Relaxed structures from a DFT study of interstitial S at the 1/2⟨110⟩ 60° dislocation in Al (Fm-3m)

They can include metastable forms and reference structures, such as a clean host or a free molecule. Learned potentials proposed many of the starting structures, and made any amorphous part.

The defect in the perfect supercell (Al243S), relaxed in PBEsol with the first 27 atoms held:
244
Lattice="22.1298 0 1.4196 12.2943 20.8642 1.4196 0 0 8.5178" pbc="T T T"
Al 9.016 9.273 1.42
Al 6.557 9.273 2.839
Al 13.114 11.591 2.839
Al 27.867 11.591 2.839
Al 19.671 13.91 2.839
Al 24.589 13.91 2.839
Al 21.31 16.228 2.839
Al 9.016 9.273 4.259
Al 25.408 11.591 4.259
Al 22.13 13.91 4.259
Al 6.557 9.273 5.679
Al 13.114 11.591 5.679
Al 27.867 11.591 5.679
Al 19.671 13.91 5.679
Al 24.589 13.91 5.679
Al 21.31 16.228 5.679
Al 9.016 9.273 7.098
Al 25.408 11.591 7.098
Al 22.13 13.91 7.098
Al 6.557 9.273 8.518
Al 13.114 11.591 8.518
Al 27.867 11.591 8.518
Al 19.671 13.91 8.518
Al 24.589 13.91 8.518
Al 21.31 16.228 8.518
Al 25.408 11.591 9.937
Al 22.13 13.91 9.937
Al 22.122 0.006 1.42
Al 4.163 2.326 1.398
Al 9.018 2.316 1.421
Al 13.835 2.321 1.421
Al 18.842 2.327 1.42
Al 10.644 4.645 1.421
Al 5.767 4.652 1.415
Al 15.511 4.683 1.42
Al 7.386 6.96 1.419
Al 12.287 6.969 1.423
Al 17.178 7.05 1.419
Al 13.923 9.289 1.419
Al 10.655 11.578 1.419
Al 15.573 11.609 1.42
Al 12.303 13.879 1.42
Al 13.95 16.22 1.42
Al 1.796 2.329 2.77
Al 6.58 2.319 2.838
Al 11.444 2.316 2.846
Al 16.241 2.324 2.793
Al 21.311 2.349 2.833
Al 8.204 4.641 2.84
Al 3.334 4.666 2.832
Al 13.085 4.655 2.846
Al 22.983 4.666 2.84
Al 17.975 4.781 2.787
Al 4.938 6.972 2.836
Al 9.834 6.962 2.841
Al 14.732 6.984 2.839
Al 19.678 6.988 2.841
Al 24.609 6.974 2.842
Al 11.47 9.275 2.838
Al 16.381 9.311 2.846
Al 21.313 9.296 2.842
Al 26.237 9.285 2.837
Al 8.192 11.582 2.839
Al 18.036 11.604 2.837
Al 22.956 11.604 2.836
Al 9.83 13.882 2.835
Al 14.759 13.909 2.838
Al 29.501 13.896 2.841
Al 11.492 16.171 2.818
Al 16.402 16.227 2.84
Al 26.224 16.22 2.839
Al 31.146 16.203 2.838
Al 13.125 18.538 2.828
Al 18.037 18.54 2.841
Al 22.943 18.533 2.838
Al 27.851 18.527 2.839
Al 32.772 18.539 2.838
Al 24.566 20.848 2.84
Al 29.476 20.846 2.84
Al 14.767 20.858 2.831
Al 19.679 20.856 2.838
Al 18.571 2.519 3.979
Al 31.936 20.851 4.25
Al 2.491 -0.001 4.26
Al 4.157 2.326 4.262
Al 9.013 2.317 4.261
Al 13.89 2.323 4.265
Al 5.764 4.644 4.261
Al 10.647 4.643 4.261
Al 15.536 4.666 4.255
Al 20.513 4.668 4.252
Al 7.383 6.96 4.259
Al 12.281 6.968 4.257
Al 17.197 7.001 4.265
Al 22.143 6.985 4.258
Al 13.928 9.287 4.26
Al 18.854 9.292 4.261
Al 23.777 9.293 4.257
Al 10.653 11.584 4.258
Al 15.57 11.608 4.262
Al 20.496 11.601 4.262
Al 12.303 13.892 4.258
Al 17.214 13.914 4.258
Al 27.04 13.901 4.259
Al 13.942 16.221 4.259
Al 18.855 16.227 4.261
Al 23.766 16.223 4.258
Al 28.677 16.207 4.261
Al 15.587 18.538 4.261
Al 20.49 18.543 4.258
Al 25.398 18.531 4.258
Al 30.311 18.507 4.256
Al 27.022 20.845 4.257
Al 12.31 20.856 4.258
Al 17.226 20.857 4.257
Al 22.125 20.855 4.259
Al 32.827 18.405 5.608
S 19.753 1.696 5.687
Al 6.578 2.318 5.681
Al 11.453 2.319 5.678
Al 16.327 2.337 5.677
Al 21.806 2.537 5.675
Al 8.203 4.641 5.68
Al 3.334 4.665 5.69
Al 13.092 4.654 5.677
Al 17.995 4.691 5.679
Al 23.074 4.792 5.682
Al 4.937 6.972 5.686
Al 9.835 6.96 5.677
Al 14.737 6.978 5.678
Al 19.679 6.974 5.68
Al 24.64 7.019 5.681
Al 11.471 9.275 5.678
Al 16.384 9.301 5.677
Al 21.318 9.287 5.679
Al 26.241 9.294 5.682
Al 8.196 11.585 5.678
Al 18.033 11.604 5.678
Al 22.954 11.599 5.679
Al 9.834 13.883 5.679
Al 14.756 13.915 5.679
Al 29.5 13.889 5.673
Al 11.487 16.175 5.68
Al 16.401 16.225 5.679
Al 26.215 16.216 5.673
Al 31.136 16.166 5.668
Al 13.129 18.522 5.68
Al 18.041 18.539 5.68
Al 22.944 18.537 5.68
Al 27.844 18.526 5.671
Al 29.484 20.836 5.667
Al 19.675 20.86 5.68
Al 24.577 20.858 5.682
Al 1.789 2.325 5.751
Al 4.159 2.323 7.121
Al 9.017 2.318 7.095
Al 13.889 2.322 7.092
Al 10.648 4.644 7.096
Al 5.764 4.651 7.104
Al 15.534 4.668 7.102
Al 20.512 4.668 7.11
Al 7.384 6.961 7.099
Al 12.282 6.968 7.097
Al 17.195 7.001 7.092
Al 22.144 6.988 7.104
Al 13.927 9.286 7.096
Al 18.853 9.292 7.095
Al 23.777 9.291 7.104
Al 10.652 11.583 7.1
Al 15.57 11.608 7.095
Al 20.495 11.601 7.096
Al 12.299 13.892 7.099
Al 17.213 13.914 7.099
Al 27.034 13.89 7.096
Al 13.941 16.221 7.1
Al 18.856 16.228 7.098
Al 23.765 16.224 7.097
Al 28.644 16.163 7.096
Al 30.222 18.379 7.097
Al 15.588 18.54 7.098
Al 20.489 18.542 7.099
Al 25.404 18.535 7.096
Al 31.919 20.34 7.092
Al 12.311 20.859 7.097
Al 17.225 20.86 7.1
Al 22.124 20.856 7.099
Al 27.035 20.854 7.098
Al 18.562 2.523 7.383
Al 1.649 2.336 8.518
Al 6.592 2.32 8.518
Al 11.443 2.316 8.512
Al 21.311 2.346 8.524
Al 8.209 4.644 8.518
Al 3.302 4.656 8.519
Al 13.081 4.654 8.514
Al 22.983 4.668 8.522
Al 4.927 6.965 8.517
Al 9.835 6.962 8.519
Al 14.73 6.987 8.518
Al 19.68 6.988 8.518
Al 24.608 6.974 8.518
Al 11.47 9.276 8.519
Al 16.383 9.313 8.511
Al 21.316 9.296 8.518
Al 26.236 9.283 8.52
Al 8.19 11.581 8.52
Al 18.033 11.603 8.519
Al 22.955 11.6 8.521
Al 9.831 13.883 8.523
Al 14.758 13.91 8.519
Al 29.501 13.887 8.52
Al 11.489 16.174 8.539
Al 16.402 16.228 8.519
Al 26.216 16.216 8.521
Al 31.137 16.166 8.528
Al 13.124 18.539 8.527
Al 18.038 18.539 8.515
Al 22.943 18.536 8.518
Al 27.843 18.526 8.523
Al 29.482 20.833 8.528
Al 14.766 20.858 8.525
Al 19.679 20.857 8.517
Al 24.576 20.858 8.515
Al 16.235 2.325 8.567
Al 17.974 4.783 8.571
Al 32.825 18.409 8.584
Al 20.496 4.675 9.937
Al 22.143 6.976 9.938
Al 18.857 9.302 9.938
Al 23.779 9.284 9.937
Al 20.5 11.602 9.936
Al 17.219 13.915 9.938
Al 27.039 13.897 9.938
Al 18.853 16.227 9.937
Al 23.766 16.22 9.94
Al 28.674 16.208 9.934
Al 15.582 18.537 9.936
Al 20.489 18.539 9.937
Al 25.395 18.531 9.938
Al 30.311 18.509 9.94
Al 27.022 20.842 9.938
Al 17.23 20.852 9.937
Al 22.125 20.854 9.937
Al 31.936 20.853 9.943

The defect in the perfect supercell (Al243S), relaxed in PBEsol with the first 33 atoms held:
244
Lattice="22.1298 0 1.4196 12.2943 20.8642 1.4196 0 0 8.5178" pbc="T T T"
Al 5.737 4.637 1.42
Al 7.377 6.955 1.42
Al 15.573 11.591 1.42
Al 4.918 6.955 2.839
Al 24.589 6.955 2.839
Al 11.475 9.273 2.839
Al 21.31 9.273 2.839
Al 18.032 11.591 2.839
Al 5.737 4.637 4.259
Al 7.377 6.955 4.259
Al 23.769 9.273 4.259
Al 15.573 11.591 4.259
Al 20.491 11.591 4.259
Al 17.212 13.91 4.259
Al 4.918 6.955 5.679
Al 24.589 6.955 5.679
Al 11.475 9.273 5.679
Al 21.31 9.273 5.679
Al 18.032 11.591 5.679
Al 5.737 4.637 7.098
Al 7.377 6.955 7.098
Al 23.769 9.273 7.098
Al 15.573 11.591 7.098
Al 20.491 11.591 7.098
Al 17.212 13.91 7.098
Al 4.918 6.955 8.518
Al 24.589 6.955 8.518
Al 11.475 9.273 8.518
Al 21.31 9.273 8.518
Al 18.032 11.591 8.518
Al 23.769 9.273 9.937
Al 20.491 11.591 9.937
Al 17.212 13.91 9.937
Al 0.024 0.024 0.002
Al 2.48 0.02 1.42
Al 7.368 0.011 1.421
Al 12.279 0.011 1.427
Al 17.24 0.018 1.428
Al 4.104 2.334 1.421
Al 9.01 2.329 1.418
Al 13.92 2.332 1.429
Al 18.865 2.362 1.423
Al 10.645 4.644 1.419
Al 15.552 4.699 1.44
Al 12.286 6.966 1.421
Al 17.215 6.986 1.424
Al 9.01 9.267 1.422
Al 13.93 9.284 1.42
Al 10.662 11.565 1.414
Al 12.314 13.889 1.421
Al 13.962 16.214 1.414
Al 0.024 0.026 2.84
Al 4.922 0.013 2.84
Al 9.816 0.016 2.839
Al 14.758 0 2.838
Al 19.7 0.022 2.84
Al 1.651 2.336 2.839
Al 6.558 2.328 2.839
Al 11.464 2.333 2.84
Al 16.402 2.33 2.839
Al 21.325 2.34 2.84
Al 3.281 4.646 2.837
Al 8.195 4.641 2.84
Al 22.953 4.647 2.839
Al 13.095 4.653 2.838
Al 18.029 4.665 2.84
Al 9.828 6.958 2.838
Al 14.741 6.993 2.839
Al 19.675 6.971 2.838
Al 6.547 9.265 2.841
Al 16.39 9.291 2.84
Al 26.221 9.262 2.842
Al 8.187 11.569 2.839
Al 13.121 11.587 2.841
Al 22.94 11.58 2.842
Al 27.863 11.572 2.837
Al 9.865 13.824 2.841
Al 14.76 13.9 2.837
Al 19.661 13.905 2.84
Al 24.566 13.892 2.837
Al 29.496 13.882 2.838
Al 11.534 16.187 2.841
Al 16.403 16.225 2.838
Al 21.279 16.215 2.844
Al 26.192 16.202 2.84
Al 13.211 18.548 2.84
Al 27.864 18.52 2.844
Al 18.029 18.552 2.838
Al 31.199 16.09 2.893
Al 22.883 18.542 2.86
Al 32.939 18.546 2.888
Al 13.921 2.332 4.248
Al 15.555 4.698 4.237
Al 2.47 0.01 4.262
Al 7.368 0.011 4.259
Al 12.28 0.012 4.25
Al 17.239 0.017 4.252
Al 4.103 2.33 4.259
Al 9.009 2.329 4.261
Al 18.864 2.36 4.257
Al 10.645 4.643 4.258
Al 20.501 4.659 4.263
Al 12.287 6.965 4.258
Al 17.214 6.986 4.254
Al 22.138 6.968 4.259
Al 9.012 9.268 4.257
Al 13.93 9.284 4.258
Al 18.857 9.284 4.257
Al 10.66 11.563 4.266
Al 25.397 11.582 4.259
Al 12.316 13.886 4.259
Al 22.119 13.9 4.259
Al 27.032 13.891 4.259
Al 13.965 16.215 4.264
Al 18.838 16.224 4.259
Al 23.743 16.211 4.258
Al 28.678 16.195 4.26
Al 20.455 18.548 4.258
Al 25.396 18.532 4.258
Al 30.332 18.541 4.258
Al 15.604 18.552 4.265
Al 16.349 2.462 5.611
Al 31.199 16.092 5.628
Al 32.939 18.544 5.631
Al 0.011 0.014 5.678
Al 4.923 0.011 5.678
Al 9.821 0.009 5.676
Al 14.733 0.011 5.678
Al 19.693 0.035 5.669
Al 1.643 2.332 5.68
Al 6.558 2.325 5.678
Al 11.458 2.331 5.678
Al 21.332 2.342 5.674
Al 3.283 4.642 5.68
Al 8.192 4.64 5.679
Al 22.96 4.65 5.675
Al 13.104 4.652 5.676
Al 18.038 4.702 5.668
Al 9.834 6.958 5.678
Al 14.744 6.98 5.677
Al 19.675 6.979 5.677
Al 6.552 9.265 5.681
Al 16.393 9.285 5.677
Al 26.222 9.265 5.676
Al 8.192 11.578 5.682
Al 13.118 11.589 5.681
Al 22.941 11.582 5.676
Al 27.86 11.572 5.679
Al 9.849 13.873 5.686
Al 14.765 13.902 5.68
Al 19.663 13.904 5.677
Al 24.567 13.892 5.678
Al 29.495 13.883 5.679
Al 11.512 16.203 5.676
Al 16.399 16.226 5.681
Al 21.282 16.216 5.673
Al 26.192 16.2 5.675
Al 13.158 18.547 5.686
Al 22.885 18.544 5.654
Al 27.863 18.523 5.671
Al 18.03 18.55 5.682
Al 30.609 18.355 6.815
Al 25.252 18.543 7.023
Al 2.469 0.009 7.095
Al 7.372 0.008 7.096
Al 12.26 0.006 7.096
Al 17.254 0.528 7.099
Al 4.103 2.329 7.097
Al 9.006 2.329 7.096
Al 13.917 2.349 7.096
Al 18.953 2.488 7.1
Al 10.646 4.647 7.097
Al 15.558 4.696 7.097
Al 20.531 4.703 7.101
Al 12.288 6.96 7.098
Al 17.211 6.985 7.098
Al 22.143 6.975 7.101
Al 9.013 9.267 7.099
Al 13.927 9.281 7.098
Al 18.851 9.28 7.099
Al 10.659 11.575 7.1
Al 25.399 11.574 7.093
Al 12.309 13.895 7.099
Al 22.109 13.893 7.091
Al 27.031 13.88 7.092
Al 13.954 16.216 7.1
Al 18.844 16.226 7.097
Al 23.711 16.201 7.086
Al 28.662 16.202 7.087
Al 15.594 18.55 7.099
Al 20.469 18.549 7.096
Al 4.922 0.013 8.517
Al 9.82 0.011 8.519
Al 14.735 0.013 8.518
Al 19.692 0.033 8.53
Al 1.649 2.336 8.519
Al 6.557 2.324 8.519
Al 11.459 2.332 8.515
Al 21.331 2.342 8.525
Al 3.281 4.643 8.519
Al 8.192 4.641 8.516
Al 13.102 4.651 8.517
Al 18.039 4.702 8.529
Al 22.961 4.65 8.523
Al 9.833 6.958 8.519
Al 14.741 6.979 8.518
Al 19.675 6.977 8.523
Al 6.551 9.266 8.515
Al 16.392 9.284 8.518
Al 26.223 9.267 8.517
Al 8.19 11.579 8.516
Al 13.117 11.587 8.517
Al 22.936 11.571 8.515
Al 27.858 11.58 8.517
Al 24.536 13.847 8.515
Al 9.847 13.873 8.512
Al 14.766 13.902 8.52
Al 19.663 13.905 8.518
Al 29.495 13.896 8.517
Al 26.102 16.076 8.515
Al 11.51 16.205 8.523
Al 16.4 16.226 8.516
Al 21.282 16.223 8.515
Al 31.179 16.182 8.518
Al 27.367 18.334 8.514
Al 13.156 18.546 8.512
Al 22.888 18.541 8.515
Al 32.849 18.533 8.52
Al 18.034 18.551 8.515
S 29.42 19.172 8.518
Al 16.349 2.463 8.586
Al 20.499 4.66 9.935
Al 22.136 6.964 9.937
Al 18.854 9.283 9.938
Al 25.399 11.573 9.94
Al 22.108 13.894 9.94
Al 27.032 13.883 9.938
Al 18.843 16.226 9.937
Al 23.711 16.201 9.944
Al 28.662 16.203 9.944
Al 20.466 18.549 9.938
Al 15.603 18.552 9.931
Al 25.251 18.539 10.005
Al 30.611 18.351 10.219

The defect in the perfect supercell (Al243S), relaxed in PBEsol with the first 30 atoms held:
244
Lattice="22.1298 0 1.4196 12.2943 20.8642 1.4196 0 0 8.5178" pbc="T T T"
Al 9.016 9.273 1.42
Al 9.836 6.955 2.839
Al 6.557 9.273 2.839
Al 11.475 9.273 2.839
Al 27.867 11.591 2.839
Al 19.671 13.91 2.839
Al 24.589 13.91 2.839
Al 21.31 16.228 2.839
Al 9.016 9.273 4.259
Al 25.408 11.591 4.259
Al 22.13 13.91 4.259
Al 9.836 6.955 5.679
Al 6.557 9.273 5.679
Al 11.475 9.273 5.679
Al 27.867 11.591 5.679
Al 19.671 13.91 5.679
Al 24.589 13.91 5.679
Al 21.31 16.228 5.679
Al 9.016 9.273 7.098
Al 25.408 11.591 7.098
Al 22.13 13.91 7.098
Al 9.836 6.955 8.518
Al 6.557 9.273 8.518
Al 11.475 9.273 8.518
Al 27.867 11.591 8.518
Al 19.671 13.91 8.518
Al 24.589 13.91 8.518
Al 21.31 16.228 8.518
Al 25.408 11.591 9.937
Al 22.13 13.91 9.937
Al 7.407 0.005 1.414
Al 12.27 0.001 1.421
Al 4.123 2.34 1.423
Al 9.02 2.33 1.42
Al 13.919 2.327 1.421
Al 18.836 2.327 1.415
Al 10.655 4.641 1.421
Al 15.557 4.647 1.416
Al 5.747 4.653 1.422
Al 7.38 6.961 1.421
Al 12.29 6.957 1.418
Al 17.203 6.964 1.419
Al 13.931 9.27 1.42
Al 10.649 11.583 1.417
Al 15.572 11.578 1.417
Al 12.289 13.894 1.419
Al 13.947 16.186 1.414
Al 20.449 4.778 1.487
Al 12.582 20.666 1.704
Al 5.016 0 2.841
Al 9.833 0.005 2.838
Al 1.67 2.338 2.84
Al 6.579 2.337 2.84
Al 11.466 2.328 2.84
Al 16.378 2.327 2.844
Al 21.339 2.332 2.846
Al 13.108 4.644 2.838
Al 18.02 4.646 2.847
Al 3.294 4.657 2.842
Al 8.203 4.651 2.842
Al 22.965 4.678 2.845
Al 4.921 6.964 2.84
Al 14.743 6.957 2.839
Al 24.597 6.976 2.839
Al 16.385 9.277 2.84
Al 21.313 9.304 2.844
Al 26.234 9.282 2.839
Al 8.189 11.58 2.843
Al 13.108 11.581 2.842
Al 18.027 11.599 2.84
Al 22.952 11.601 2.84
Al 9.831 13.889 2.838
Al 14.762 13.875 2.833
Al 29.497 13.89 2.842
Al 11.465 16.197 2.84
Al 16.412 16.202 2.84
Al 26.206 16.211 2.843
Al 31.131 16.2 2.843
Al 18.06 18.53 2.834
Al 22.94 18.544 2.839
Al 27.81 18.518 2.846
Al 32.762 18.517 2.847
Al 19.652 7.014 2.86
Al 13.169 18.403 2.894
Al 14.909 20.861 2.89
Al 29.35 20.854 2.907
Al 7.408 0.005 4.266
Al 12.259 0.001 4.258
Al 4.123 2.342 4.261
Al 9.02 2.33 4.26
Al 13.915 2.332 4.259
Al 18.858 2.315 4.256
Al 10.656 4.645 4.259
Al 15.563 4.648 4.259
Al 20.502 4.646 4.258
Al 5.75 4.654 4.259
Al 7.38 6.964 4.257
Al 12.292 6.957 4.259
Al 17.194 6.966 4.258
Al 22.129 6.982 4.26
Al 13.925 9.27 4.258
Al 18.84 9.308 4.258
Al 23.773 9.288 4.258
Al 10.645 11.582 4.261
Al 15.57 11.577 4.259
Al 20.487 11.609 4.259
Al 12.286 13.883 4.259
Al 17.219 13.899 4.26
Al 27.038 13.898 4.262
Al 13.965 16.137 4.262
Al 18.857 16.217 4.256
Al 23.759 16.224 4.26
Al 28.665 16.21 4.257
Al 15.632 18.502 4.26
Al 20.501 18.542 4.258
Al 25.377 18.532 4.264
Al 30.292 18.517 4.263
Al 31.965 20.837 4.263
Al 12.302 20.857 4.26
Al 26.982 20.858 4.28
Al 13.168 18.408 5.629
Al 14.906 20.859 5.632
Al 4.962 -0.001 5.686
Al 9.834 0.003 5.683
Al 6.57 2.327 5.683
Al 11.466 2.328 5.679
Al 16.379 2.326 5.668
Al 21.339 2.333 5.67
Al 1.661 2.351 5.669
Al 8.202 4.648 5.679
Al 13.107 4.645 5.681
Al 18.021 4.647 5.666
Al 3.302 4.659 5.676
Al 22.963 4.676 5.679
Al 4.929 6.967 5.676
Al 14.743 6.956 5.677
Al 19.654 7.013 5.657
Al 24.601 6.977 5.684
Al 16.386 9.276 5.677
Al 21.312 9.303 5.674
Al 26.236 9.286 5.679
Al 8.19 11.583 5.676
Al 13.11 11.581 5.678
Al 18.027 11.598 5.678
Al 22.955 11.602 5.677
Al 9.829 13.889 5.681
Al 14.76 13.873 5.687
Al 29.495 13.899 5.68
Al 11.464 16.197 5.681
Al 16.414 16.2 5.679
Al 26.218 16.218 5.679
Al 31.131 16.208 5.681
Al 18.062 18.531 5.684
Al 22.936 18.541 5.679
Al 27.842 18.528 5.678
Al 32.778 18.51 5.68
Al 29.495 20.849 5.677
Al 12.576 20.671 6.816
Al 20.448 4.778 7.03
Al 7.398 0.003 7.1
Al 12.273 0.002 7.096
Al 4.11 2.331 7.098
Al 9.021 2.328 7.098
Al 13.919 2.325 7.096
Al 18.832 2.327 7.094
Al 5.742 4.649 7.101
Al 10.656 4.642 7.098
Al 15.558 4.644 7.097
Al 7.381 6.96 7.1
Al 12.29 6.955 7.098
Al 17.203 6.965 7.095
Al 22.136 7.019 7.089
Al 13.931 9.27 7.097
Al 18.844 9.295 7.097
Al 23.774 9.296 7.097
Al 10.649 11.583 7.101
Al 15.572 11.578 7.102
Al 20.491 11.603 7.097
Al 12.291 13.892 7.103
Al 17.215 13.901 7.101
Al 27.039 13.9 7.096
Al 13.948 16.186 7.106
Al 18.863 16.218 7.1
Al 23.761 16.223 7.097
Al 28.665 16.209 7.099
Al 15.611 18.517 7.097
Al 20.497 18.543 7.1
Al 25.38 18.533 7.093
Al 30.29 18.516 7.098
Al 31.962 20.837 7.09
Al 26.984 20.861 7.074
Al 29.351 20.86 8.443
Al 9.838 0.004 8.516
S 21.226 0.622 8.52
Al 1.663 2.35 8.53
Al 6.567 2.326 8.516
Al 11.47 2.324 8.516
Al 16.359 2.32 8.515
Al 21.355 2.843 8.515
Al 8.202 4.647 8.517
Al 13.104 4.644 8.516
Al 3.3 4.659 8.527
Al 18.017 4.663 8.514
Al 23.052 4.805 8.523
Al 4.93 6.968 8.524
Al 14.745 6.96 8.517
Al 19.658 7.011 8.517
Al 24.63 7.02 8.522
Al 16.388 9.27 8.517
Al 21.31 9.302 8.518
Al 26.241 9.293 8.52
Al 8.191 11.584 8.517
Al 13.11 11.581 8.519
Al 18.026 11.595 8.518
Al 22.949 11.599 8.519
Al 9.826 13.897 8.519
Al 14.758 13.885 8.52
Al 29.498 13.892 8.513
Al 11.464 16.21 8.518
Al 16.407 16.209 8.519
Al 26.208 16.211 8.511
Al 31.13 16.196 8.514
Al 13.149 18.496 8.519
Al 18.052 18.532 8.521
Al 22.942 18.544 8.517
Al 27.81 18.517 8.507
Al 32.761 18.519 8.508
Al 14.819 20.848 8.521
Al 22.137 7.019 9.949
Al 18.84 9.294 9.938
Al 23.774 9.295 9.943
Al 20.489 11.602 9.938
Al 17.214 13.9 9.936
Al 27.034 13.889 9.934
Al 18.863 16.218 9.939
Al 23.761 16.224 9.937
Al 28.634 16.164 9.937
Al 30.2 18.392 9.938
Al 15.609 18.52 9.944
Al 20.498 18.543 9.936
Al 25.381 18.54 9.936
Al 31.466 20.65 9.932
Al 17.255 20.862 9.933
Al 26.987 20.858 9.935
